crystal, case, method, result
aluminum–germanium neutral-atom pair in isolation, lowest electronic state found, scalar-relativistic r²SCAN, energy of the HOMO with the atoms 1.1 Å apart -6.18 eV; energy of the HOMO with the atoms 1.2 Å apart -6.27 eV; energy of the HOMO with the atoms 1.3 Å apart -6.00 eV; energy of the HOMO with the atoms 1.4 Å apart -5.73 eV; energy of the HOMO with the atoms 1.5 Å apart -5.47 eV; energy of the HOMO with the atoms 1.6 Å apart -5.24 eV
gallium–bromine neutral-atom pair in isolation, lowest electronic state found, scalar-relativistic r²SCAN, energy of the HOMO with the atoms 0.6 Å apart -2.68 eV; energy of the HOMO with the atoms 0.7 Å apart -2.66 eV; energy of the HOMO with the atoms 0.8 Å apart -2.91 eV; energy of the HOMO with the atoms 0.9 Å apart -3.27 eV; energy of the HOMO with the atoms 1 Å apart -3.63 eV; energy of the HOMO with the atoms 1.1 Å apart -3.93 eV
calcium–barium neutral-atom pair in isolation, lowest electronic state found, scalar-relativistic r²SCAN, energy of the HOMO with the atoms 0.25 Å apart -4.41 eV; energy of the HOMO with the atoms 0.3 Å apart -4.74 eV; energy of the HOMO with the atoms 0.35 Å apart -4.83 eV; energy of the HOMO with the atoms 0.4 Å apart -4.72 eV; energy of the HOMO with the atoms 0.45 Å apart -4.23 eV; energy of the HOMO with the atoms 0.5 Å apart -3.97 eV
an isolated pair of neutral Si and Nb atoms, lowest electronic state found, scalar-relativistic r²SCAN, energy of the HOMO with the atoms 0.2 Å apart -2.72 eV; energy of the HOMO with the atoms 0.25 Å apart -2.66 eV; energy of the HOMO with the atoms 0.3 Å apart -2.65 eV; energy of the HOMO with the atoms 0.35 Å apart -2.73 eV; energy of the HOMO with the atoms 0.4 Å apart -2.89 eV; energy of the HOMO with the atoms 0.45 Å apart -3.88 eV
chromium–zirconium neutral-atom pair in isolation, lowest electronic state found, scalar-relativistic r²SCAN, energy of the HOMO with the atoms 1.2 Å apart -3.14 eV; energy of the HOMO with the atoms 1.3 Å apart -2.60 eV; energy of the HOMO with the atoms 1.4 Å apart -2.27 eV; energy of the HOMO with the atoms 1.5 Å apart -3.26 eV; energy of the HOMO with the atoms 1.6 Å apart -3.39 eV; energy of the HOMO with the atoms 1.8 Å apart -3.62 eV
cobalt–tin neutral-atom pair in isolation, lowest electronic state found, scalar-relativistic r²SCAN, energy of the HOMO with the atoms 2.2 Å apart -4.86 eV
beryllium–iodine neutral-atom pair in isolation, lowest electronic state found, scalar-relativistic r²SCAN, energy of the HOMO with the atoms 0.45 Å apart -2.47 eV; energy of the HOMO with the atoms 0.5 Å apart -2.36 eV; energy of the HOMO with the atoms 0.6 Å apart -2.14 eV; energy of the HOMO with the atoms 0.7 Å apart -2.01 eV; energy of the HOMO with the atoms 0.8 Å apart -2.16 eV; energy of the HOMO with the atoms 0.9 Å apart -2.49 eV
chromium–iodine neutral-atom pair in isolation, lowest electronic state found, scalar-relativistic r²SCAN, energy of the HOMO with the atoms 0.7 Å apart -4.48 eV; energy of the HOMO with the atoms 0.8 Å apart -4.12 eV; energy of the HOMO with the atoms 0.9 Å apart -4.79 eV; energy of the HOMO with the atoms 1 Å apart -4.95 eV; energy of the HOMO with the atoms 1.1 Å apart -4.55 eV; energy of the HOMO with the atoms 1.2 Å apart -4.40 eV
calcium–cadmium neutral-atom pair in isolation, lowest electronic state found, scalar-relativistic r²SCAN, energy of the HOMO with the atoms 0.6 Å apart -3.21 eV; energy of the HOMO with the atoms 0.7 Å apart -3.61 eV; energy of the HOMO with the atoms 0.8 Å apart -3.68 eV; energy of the HOMO with the atoms 0.9 Å apart -3.79 eV; energy of the HOMO with the atoms 1 Å apart -3.83 eV; energy of the HOMO with the atoms 1.1 Å apart -3.77 eV
aluminum–lanthanum neutral-atom pair in isolation, lowest electronic state found, scalar-relativistic r²SCAN, energy of the HOMO with the atoms 1.2 Å apart -3.33 eV; energy of the HOMO with the atoms 1.3 Å apart -3.63 eV; energy of the HOMO with the atoms 1.4 Å apart -3.68 eV; energy of the HOMO with the atoms 1.5 Å apart -3.70 eV; energy of the HOMO with the atoms 1.6 Å apart -3.67 eV; energy of the HOMO with the atoms 1.8 Å apart -3.48 eV
aluminum–lead neutral-atom pair in isolation, lowest electronic state found, scalar-relativistic r²SCAN, energy of the HOMO with the atoms 0.25 Å apart -3.60 eV; energy of the HOMO with the atoms 0.3 Å apart -3.20 eV; energy of the HOMO with the atoms 0.35 Å apart -2.54 eV; energy of the HOMO with the atoms 0.4 Å apart -2.23 eV; energy of the HOMO with the atoms 0.45 Å apart -2.14 eV; energy of the HOMO with the atoms 0.5 Å apart -2.11 eV
arsenic–molybdenum neutral-atom pair in isolation, lowest electronic state found, scalar-relativistic r²SCAN, energy of the HOMO with the atoms 1.3 Å apart -3.80 eV; energy of the HOMO with the atoms 1.4 Å apart -3.85 eV; energy of the HOMO with the atoms 1.5 Å apart -4.22 eV; energy of the HOMO with the atoms 1.6 Å apart -4.50 eV; energy of the HOMO with the atoms 1.8 Å apart -4.88 eV; energy of the HOMO with the atoms 2 Å apart -5.12 eV